1. ordered Mg0.25Hg0.75Se in Pm: DFT-PBEsol formation energy from the elements -0.44 eV/atom